DFT results

At the r2SCAN+rVV10 level, monolayer LaOBr stacked on monolayer ZrNBr shows an areal binding energy of 11.5 meV/Å², an interlayer distance of 3.48 Å and an interface dipole potential step of 0.000211 eV.
At the r2SCAN+rVV10 level, monolayer PbO stacked on monolayer SnSe2 (remark: unreliable, as it has next to no gap) shows an areal binding energy of 11.7 meV/Å², an interlayer distance of 3.61 Å and an interface dipole potential step of -0.514 eV.
According to r2SCAN+rVV10, monolayer YOI stacked on monolayer ZrS3 has an areal binding energy of 13.1 meV/Å², an interlayer distance of 3.61 Å and an interface dipole potential step of -0.0222 eV.
At the r2SCAN+rVV10 level, monolayer PtSeTe stacked on monolayer BiITe shows an areal binding energy of 13.0 meV/Å², an interlayer distance of 3.75 Å and an interface dipole potential step of -0.0405 eV.
According to r2SCAN+rVV10, monolayer GaGeTe stacked on monolayer InSe has an areal binding energy of 12.1 meV/Å², an interlayer distance of 3.66 Å and an interface dipole potential step of -0.123 eV.
At the r2SCAN+rVV10 level, monolayer CdBr2 stacked on monolayer BiBrTe shows an areal binding energy of 10.0 meV/Å², an interlayer distance of 3.66 Å and an interface dipole potential step of -0.0374 eV.
At the r2SCAN+rVV10 level, monolayer W0.75Mo0.25Se2 stacked on monolayer MoSeTe shows an areal binding energy of 17.4 meV/Å², an interlayer distance of 3.74 Å and an interface dipole potential step of 0.0521 eV.
At the r2SCAN+rVV10 level, monolayer HfNCl stacked on monolayer In2Se3-tet shows an areal binding energy of 11.9 meV/Å², an interlayer distance of 3.44 Å and an interface dipole potential step of -0.0710 eV.